Calculated properties

r2SCAN gives Ti2TaNbCu8 (space group C2/m) (-2% biaxial strain in the (010) plane) a lattice constant a of 8.315 angstrom, a unit cell dimension b of 5.156 angstrom, a lattice constant c of 8.313 angstrom, a density of 9.447 g/cm³, a ⟨dNN⟩ of 2.457 angstrom and a shortest Ta nearest-neighbour distance of 2.578 angstrom.